DFT results

| Crystal | Space group | Case | Theory | Remark | Result |
|---|---|---|---|---|---|
| Zr₃Ga₃Al | C2/m | - | PET-MAD-S 1.6 (machine-learned potential) | - | softest optical mode frequency at q = 0 (negative if unstable) 75.15 cm^-1 |
| Mg₂ZrRh | P4mm | (110) facet, 9.2 Å film | GGA-PBEsol | - | work function Φ 3.90 eV |
| ErCo₂Ge₂ | I4/mmm | - | HSE | - | mean density of states in a window of roughly ±0.2 eV centred on E_F 0.236 states/eV per atom; spin polarization near the Fermi level -0.22 %; maximum site-projected spin moment 3.017 μ_B |
| TaNb3Pt8 | Immm | - | GGA-PBEsol | - | ΔH_f -0.70 eV per atom |
| MnFePt₄Ga₂ | P4/mmm | Al_Fe center, 1 in 4 | r²SCAN | - | spin polarization near the Fermi level -31.75 %; maximum site-projected spin moment 4.101 μ_B |
| NiAl (nickel monoaluminide) | P3m1 | (112̄0) facet, 8.2 Å film | r²SCAN | doubtful: it includes the strain energy of another functional's geometry | surface energy 1.70 J m-2 |
| Pd6AuIn8 | R-3 | (0001) surface, 11.0 Å film | r²SCAN+SOC | - | work function Φ 4.23 eV |
| In6P3As2Sb | Pm | neutral As interstitial, 24-atom cell, from the pure elements | GGA-PBEsol | - | formation enthalpy 1.92 eV |
| GeSi2 | Pm | Sb substituting for Si (site 4 of 8), 1 in 16 | GFN1-xTB (tight binding) | - | calculated ε(lowest unoccupied) − ε(highest occupied) 0.000 eV |
| MgZn5S3Se3 | Cm | Au substituting for Zn (site 4 of 5), 1 in 15 | HSE | - | calculated widest band gap in the vicinity of the Fermi level 2.063 eV; calculated ε(lowest unoccupied) − ε(highest occupied) 0.000 eV |
| Zr₂TiC | P6̄m2 | B_C center, 1 in 8 | GGA-PBEsol | - | ΔE_sub 1.16 eV |
| Ni₃AuSb₈ | R3̄ | Sb_Au (q = 0) center, 48-atom cell, from the pure elements | BEEF-vdW | doubtful: it includes the strain energy of another functional's geometry | formation enthalpy 0.87 eV |
| PdCuAl₂ | P4/mmm | V_Cu (q = 0) center, 32-atom cell, from the pure elements | r²SCAN | - | formation enthalpy 0.49 eV |
| Ru₃Co | P6₃/mmc | (101̄0) facet, 9.1 Å film | vdW-DF-C09 | - | surface energy 3.64 J m-2 |
| KZn₄P₃ | R3̄m | - | GGA-PBEsol | - | calculated band gap 0.31 eV |
| Pt₅Pd₇ | Cm | Ag_Pd center (site 4 of 7), 1 in 21 | GGA-PBEsol | - | mean density of states in a window of roughly ±0.4 eV centred on E_F 1.563 states/eV per atom |
| CsIF₆ (cesium hexafluoroiodate(V)) | R3̄ | (112̄0) facet, 8.1 Å film | HSE | - | calculated direct band gap 5.902 eV |
| Eu₂PBr | R3̄m | (101̄0) facet, 7.3 Å film | GGA-PBEsol | - | work function Φ 2.78 eV |
| MgTiCu₄In₂ | P4/mmm | Pd_Cu center, 1 in 16 | GAM | doubtful: it includes the strain energy of another functional's geometry | ΔE_sub -1.03 eV |
| MgCd2Hg2S5 | I-4m2 | (100) surface, 6.2 Å film | r²SCAN | - | calculated direct band gap 1.518 eV |
| Sr₂TeH₂ | I4/mmm | (100) facet, 8.2 Å film | PET-OMAD-S+D3(BJ) (machine-learned potential) | - | surface energy 1.13 J m-2 |
| Zr4TiPt | Amm2 | - | GGA-PBEsol | - | ΔH_f -0.33 eV per atom |
| Na₂GeHfSe₄ | P2/m | Al_Ge center, 1 in 4 | HSE | - | calculated widest band gap in the vicinity of the Fermi level 1.157 eV; calculated ε(lowest unoccupied) − ε(highest occupied) 0.000 eV |
| ordered In₀.₅Ga₀.₅As₀.₃₇₅Sb₀.₆₂₅ | Cm | - | r²SCAN | - | ΔH_f -0.27 eV per atom |
| ordered Ba₂AsCl₀.₅I₀.₅ | P2/m | S_Cl center, 1 in 4 | GAM | - | net spin magnetization integrated over the cell 0.999 μ_B; maximum site-projected spin moment 0.181 μ_B |
| CrW₅Os₂S₈ | P1 | - | HSE | - | ΔE_mix vs. P1̄ W₃OsS₄ and P1̄ Cr₃OsS₄ -0.494 meV atom⁻¹ |
| K2NiF4-type Ca2SiO4 | I4/mmm | Sb substituting for Ca, 1 in 10 | B3PW91 | - | net spin magnetization integrated over the cell 1 μ_B; maximum site-projected spin moment 0.523 μ_B |
| LuBiO₄ | P2/c | (001) facet, 10.8 Å film | r²SCAN | - | conduction band minimum below the vacuum level 6.29 eV |
| Ta₂CrFe | Fm3̄m | - | PBEsol+DMFT | - | maximum dynamically screened moment of a d shell in the paramagnetic state 0.237 μ_B; largest instantaneous d-shell moment m_inst 1.764 μ_B |
| TiNb₂Mo₃ | Cmm2 | (100) facet, 9.5 Å film | HSE03 | doubtful: it includes the strain energy of another functional's geometry | surface energy 2.93 J m-2 |
| K₂TeBr₄I₂ | C2/m | - | HSE | - | lattice parameter a 13.68 Å; cell parameter along the b axis 7.802 Å; unit-cell parameter c 8.023 Å; density 3.638 g cm⁻³; average nearest-neighbor distance 2.922 Å; interaxial angle β in the conventional cell 123.8 deg |
| Zr2Sn | Pnma | (100) surface, 11.8 Å film | WC | - | mean density of states in a window of roughly ±0.2 eV centred on E_F 1.140 states/eV per atom |